DFT results

formula; space group; functional; CBM effective mass [m₀]
CuBSeS; #81; DFT-PBEsol; 0.48